1. Ti2N (space group P42/mnm), interstitial Br, under 1 bar each of HBr and H2, if no compound forms: RPBE on rescaled r²SCAN geometries (remark: not checked against measurements) base-10 logarithm of the solid solubility of bromine at 100 °C in atoms per matrix atom -69.7, base-10 logarithm of the solid solubility of bromine at 400 °C in atoms per matrix atom -40.9, base-10 logarithm of the solid solubility of bromine at 800 °C in atoms per matrix atom -27.5
2. layered hexagonal (held flat) GaN with Sr on 16.7% of the cation sites and Sn on 16.7% of the cation sites, stress-free, one quasi-random Ga32Sr8Sn8N48 cell: DFT (LDA) (remark: not checked against measurements) a-axis length 3.492 Å, cell parameter c 4.806 Å
3. OsAl (space group Pm-3m), cadmium diffusion via vacancies, on the Os sublattice, in a pair with one Os vacancy: PBEsol on r²SCAN geometries (remark: not checked against measurements; an upper bound; activation energies built on it missed their lab check) migration energy for three-dimensional diffusion 3.14 eV, highest saddle-point energy for solute jumps, relative to the most stable solute–vacancy pair 1.87 eV
4. CH2 adsorbed at Ru(0001) with 3.1 nm⁻² of pre-adsorbed Me-amd, 1.59 nm² cell, Me-amd: N,N'-dimethylacetamidinate: optB88-vdW//rev-vdW-DF2 (remark: the same calculation in rev-vdW-DF2 missed its lab check on clean surfaces) formation energy ΔEf with respect to gaseous CH4 and H2 0.71 eV
5. gaseous W(C6H6)2, name: bis(benzene)tungsten: binary-encounter-Bethe (BEB) theory on G0W0 levels//ωB97X-D3(BJ) (remark: not checked against measurements) total cross section for ionization by electron impact at 50 eV 39.6 Å², total cross section for ionization by electron impact at 70 eV 40.4 Å², total cross section for ionization by electron impact at 100 eV 38.2 Å², total cross section for ionization by electron impact at 200 eV 29.4 Å², total cross section for ionization by electron impact at 500 eV 16.8 Å², total cross section for ionization by electron impact at 1000 eV 10.1 Å²
6. B-Nb2O5 (space group C2/c), point defect Cu_Nb: DFT-HSE06 nearest-neighbour Cu–O distance, charge state +3 1.91 Å, off-center distance of the Cu dopant, charge state +3 0.43 Å, nearest-neighbour Cu–O distance, charge state +1 1.86 Å, off-center distance of the Cu dopant, charge state +1 0.50 Å, nearest-neighbour Cu–O distance, charge state 0 1.93 Å, off-center distance of the Cu dopant, charge state 0 0.36 Å
7. α-Al2O3 (space group R-3c), N on O's site next to Y on Al's site, charge +1, C1 symmetry: PBEsol at r²SCAN's lattice length of the defect's N-O bond 1.552 Å
8. hydroxylated anatase TiO2(001), with 4.7 terminal OH per nm², Ti atom (in I2Ti; bonded to 2 I, and to 2 O of the surface) of the adsorbed product of the step O-H* + O-TiI3* → (O)2TiI2* + HI (earlier: TiI4 binds at O-H and loses I as HI), coverage 0.78 per nm²: PBEsol ΔSCF on r²SCAN+rVV10 geometries (remark: not checked against measurements; the real surface's full reconstruction is left out; the product may have lower forms; less sure for a transition metal in a compound) core-level Ti 2p3/2 binding-energy shift (relative to Ti bonded to 4 I in gaseous titanium tetraiodide) -0.65 eV
9. 4H-SiC, Sc_Si–B_C pair, energetically preferred configuration in each charge state: DFT-r2SCAN (remark: not checked against measurements) lowest principal elastic dipole moment at charge 0 (positive sign: defect expands the lattice) 11.6 eV, second-largest principal component of the elastic dipole tensor for charge state 0 (positive if the defect expands the lattice) 17.2 eV, largest eigenvalue of the defect force-dipole tensor at charge 0 (positive when the defect expands the lattice) 21.3 eV
10. Ga-Zn-O in the amorphous phase (Ga:Zn at. ratio 1:5), Zn atom (bonded to 4 O; 3.22 Å from the defect) at an O vacancy (charge 0; the missing O was bonded to 1 Ga and 2 Zn; nearest metals Zn at 1.6 Å, Zn at 1.6 Å, Ga at 2.4 Å, Zn at 2.7 Å and Zn at 2.8 Å): HSE06 on r²SCAN geometries (remark: such values missed their lab check; a learned potential made the glass; the sign means little, as η is near 1) ⁶⁷Zn NQCC (C_Q) 8.9 MHz
11. adsorbate-free β-Si3N4(0001), surface Si atom (bonded to 3 N, and to C of the adsorbate; 0.3 Å below the adsorbate-free surface's top heavy atom) beside intact adsorbed hexafluoroacetylacetone (enol), surface coverage 0.67 nm⁻²: PBEsol ΔSCF on r²SCAN+rVV10 geometries (remark: its lab check passed, but had no case like this; the surface is metastable, as it has a lower form; at best metastable, as a reacted form is lower) Si 2p3/2 binding energy (referenced to the vacuum level of the adsorbate-free surface, calibrated to one measured line) 107.33 eV, ΔEB(Si 2p3/2) relative to the substrate line 0.61 eV
12. aqueous In(OH)2(H2O)-AsH2 + HF reaction (In–As cleavage, InAs cluster model), microsolvated with 1 extra explicit H₂O, c(etchant) = 1 mol L⁻¹, new group adds to the metal first: ωB97M-V/SMD//B3LYP-D4 (remark: this method missed its lab check; the metal has fewer neighbors than in many solids, so may react far more easily than its film; the metal may hold too few waters; ωB97M-V's barriers on metals are below measured ones) ΔG‡ at 25 °C (maximum rise in G from the reactants or any prior minimum) 103.6 kJ mol⁻¹, log10 of the per-bond transition state theory rate in s⁻¹ at 25 °C in 1 M etchant -5.4
13. F on O's site in amorphous In-Ga-Zn oxide (In:Ga:Zn = 3:1:2), charge +1, as a fluoride ion, with F bonded to Zn at 1.99 Å, In at 2.16 Å, In at 2.23 Å: DFT-r2SCAN (remark: a learned potential made the glass) harmonic wavenumber of the highest localised defect vibration (host immobilised) 456 cm⁻¹, net charge on that F (Bader partitioning) -0.79 e
14. Zr(CH3NCH2)(N(CH3)2)2Cp adsorbed on Al-terminated D023-ZrAl3(110): rev-vdW-DF2 (remark: this method missed its lab check) energy of formation from Zr(s), CH4(g), NH3(g) and H2(g) 7.18 eV
15. Ru diffusion along the coincidence interface of Cu(111) with bcc Ta(110), surface cell ratio 14:10, misorientation 10.2°, Ta strain ε1 = 3.1%, ε2 = -2.7%: DFT-PBEsol (remark: the same calculation in r2SCAN missed its lab check; an idealized interface; may depend on the cell's width) segregation energy relative to the most stable site in bulk Cu (negative = favourable) -1.17 eV
16. hexagonal GaN, point defect Ir_i, charge +2, spin 1/2, about Cs symmetry, nucleus: Ga with 3 N at 1.86 to 2.08 Å and 1 Ir at 2.33 Å, 2.33 Å from the atom with the most spin, mean of 2 alike: r²SCAN on HSE06 geometries (remark: this charge is never the stable one; the isotropic part lacks core polarization; in a test radical the isotropic part was over 25% off the all-electron value) A_iso(⁶⁹Ga) -6.52 MHz, dipolar hyperfine coupling T(⁶⁹Ga) (A∥ = A_iso + 2T) 1.95 MHz
17. amorphous Ga-Zn oxide (Ga:Zn = 2:1), O atom (bonded to 2 Ga and 2 Zn; to 1 Ga and 2 Zn without the defect; 3.81 Å from the defect) at an O vacancy (charge 0; the missing O was bonded to 2 Ga and 2 Zn; nearest metals Zn at 2.1 Å, Ga at 2.2 Å, Ga at 2.2 Å, Zn at 2.3 Å and Ga at 3.5 Å): DFT-r2SCAN (remark: not checked against measurements; a learned potential made the glass; with the core hole its sign may differ) initial-state oxygen 1s core-electron binding energy minus its mean value in the film without defects -0.23 eV, ΔEB(O 1s, initial state) with respect to the same site in the defect-free cell 0.87 eV
18. TaN(100) (cubic, clean, distorted), Zn atom (bonded to 2 C, and to N and 2 Ta of the surface) of intact adsorbed ZnEt2, surface coverage 0.65 nm⁻²: r²SCAN ΔSCF on r²SCAN+rVV10 geometries (remark: its lab check passed, but had no case like this; the thin slab distorts; the surface is metastable, as it has a lower form; the slab is probably too thin, so it may be 0.4 eV off; its calibration, in a metal, may not carry over) binding energy of the Zn 2p3/2 photoemission line (zero at the Fermi level, calibrated using one measured line) 1022.45 eV
19. HMe-amd* on Al/Ru-terminated RuAl(110), HMe-amd: N,N'-dimethylacetamidine: rev-vdW-DF2 (remark: this method missed its lab check) ΔE_ads (negative for stable adsorption) -2.07 eV, formation energy E_f with respect to gaseous CH4, NH3 and H2 2.48 eV
20. gas-phase dissociative ionization e⁻ + NbF4(OtBu) → NbF4 + OtBu⁺ (rearranged) + 2 e⁻: PBE0-D3(BJ)//ωB97X-D3(BJ) (remark: not checked against measurements) 0 K thermochemical limit for the reaction 9.88 eV
21. Ir (space group Fm-3m), solute Co on the (111) surface, unreconstructed, with the B step (close-packed, with a triangular microfacet), on the vicinal (332) surface with terraces 12.5 Å wide, one Co per 8.1 Å of step, with Co as an adatom on the terrace, in an hcp hollow: DFT-PBEsol (remark: converged only to about 0.04 eV) work-function shift Δφ with respect to the clean surface -0.47 eV
22. gaseous RuCl2, name: ruthenium dichloride: G0W0@ωB97X-D3(BJ)//ωB97X-D3(BJ) (remark: not checked against measurements) ionisation energy of occupied level 7, counted from the highest, degenerate levels grouped 12.1 eV, ionisation energy of occupied level 8, counted from the highest, degenerate levels grouped 12.5 eV, ionisation energy of occupied level 9, counted from the highest, degenerate levels grouped 12.9 eV, ionisation energy of occupied level 10, counted from the highest, degenerate levels grouped 13.9 eV, ionisation energy of occupied level 11, counted from the highest, degenerate levels grouped 14.1 eV, ionisation energy of occupied level 12, counted from the highest, degenerate levels grouped 15.1 eV
23. bare InAs(110), etch step (*AsF)(*F)2InF → the surface without it + InF3(g) (InF3 leaving; once the site has reacted with 3 F2), 1.57 nm² cell: RPBE//r²SCAN+rVV10 (remark: not checked against measurements) energy change of reaction through to fully separated products 0.88 eV, energy of the desorbed gaseous product relative to its adsorbed state 0.89 eV
24. α-cristobalite SiO2(101) with 4.9 single silanols per nm², Cl atom (in Cl2Zr; bonded to Zr; one of 2 alike) of the adsorbed product of the step O-H* + O-ZrCl3* → (O)2ZrCl2* + HCl (earlier: ZrCl4 binds at O-H and loses Cl as HCl), coverage 0.61 per nm²: r²SCAN on r²SCAN+rVV10 geometries (remark: the product may have lower forms) ground-state QTAIM charge of Cl -0.60 e, Q_Bader of Cl (final state, incl. core-hole charge) 0.11 e, adsorbate Bader electron gain in the core-hole state (overstates charge transfer) 0.21, max–min spread in initial-state Cl 2p3/2 chemical shifts among like atoms 0.30 eV
25. the gas-phase protolysis B(CH3)3 + N2H4 → B(CH3)2(NHNH2) + CH4: CCSD(T)//ωB97X-D3(BJ) enthalpy change from reactants to products at 298 K -139.2 kJ mol⁻¹
26. otherwise H-terminated Si(111), band of the Si-H stretch of SiH bonded to three Si (2 modes per cell) beside the reacting site before the step SiHCl3(g) → SiHCl2* + Cl* (at two neighbouring top atoms (bare Si and bare Si)), supercell cross-section 1.2 nm²: r²SCAN+rVV10 intensity-weighted average harmonic wavenumber 2148 cm⁻¹, anharmonic vibrational frequency in the Morse approximation 2069 cm⁻¹, harmonic wavenumber ν̃ of the deuterated analogue (D instead of H) 1545 cm⁻¹
27. clean Cu(111), band of the N-C stretch of C bonded to two C and N (mixed with the C-C stretch of CH bonded to two C; one mode per cell) at the reacting site after the step aniline → NHPh* + H* (aniline dissociates at a bond to H), supercell cross-section 0.9 nm²: rev-vdW-DF2 (remark: not checked against measurements; the product may have lower forms) IR intensity per cell from the dynamic dipole normal to the surface 1.7 km/mol
28. Os2Al3 (space group I4/mmm), free-standing 0.75 nm diameter [100] nanowire, modeled as a periodic Al6Os4 cell of 10 atoms: DFT-r2SCAN (remark: magnetic here, unlike the bulk, perhaps spuriously; functionals differ widely on its moments; another spin state competes; another spin state is nearly tied, and may conduct very differently) maximum magnetic moment per atomic site 1.12 Bohr magnetons, minimum local magnetic moment (negative if antiparallel to the largest) -0.13 Bohr magnetons, sum of local magnetic moments per 10-atom cell 1.97 Bohr magnetons
29. the gas-phase silylation SiH(N(CH3)2)3 + Si2H6 → CH3N(CH3)SiH(SiH3)N(CH3)CH3 + SiH3N(CH3)2: ωB97M-V//ωB97X-D3(BJ) Eckart transmission coefficient for the highest-energy transition state at 100 °C 1, Eckart transmission coefficient for the highest-energy transition state at 200 °C 1, Eckart transmission coefficient for the highest-energy transition state at 300 °C 1, Eckart transmission coefficient for the highest-energy transition state at 400 °C 1
30. bixbyite In2O3 (space group Ia-3), Re on In's site, on the In site with 6 O neighbours at a mean 2.19 Å, net spin 1 μB at charge +3 and 2 μB at charge +2: DD-r²SCAN (remark: such barriers missed their lab check, and real ones can be far lower) Marcus electron-capture barrier, q = +3 0.08 eV
31. aqueous-phase ligand exchange [Ba(H2O)9]²⁺ + NO3⁻ → [Ba(NO3)(H2O)8]⁺ + H2O, ligand, in any protonation state: nitrate: LC-ωPBE-D3(BJ)/SMD//B3LYP-D4 with no outer waters (remark: the same calculation in ωB97M-V/SMD missed its lab check; the method's mean absolute error on like measurements is 10.4 log units) log K for binding at 25 °C 0.3
32. Ga-Zn-O in the amorphous phase (Ga:Zn at. ratio 1:1), O atom (neighbours Ga at 1.82 Å (which has 4 O), Zn at 1.93 Å (4 O), Zn at 1.97 Å (3 O); 3.02 Å from the defect) at interstitial H (charge -1; as H on metal; nearest metals Zn at 1.6 Å, Zn at 1.8 Å, Ga at 2.8 Å, Zn at 2.9 Å and Zn at 2.9 Å): HSE06 ΔSCF on r²SCAN geometries (remark: not checked against measurements; a learned potential made the glass; usually not the lowest form at this charge; without the cell's charged background, about 0.2 eV higher per unit of positive charge) O 1s binding energy relative to the average for oxygen in the defect-free film -0.64 eV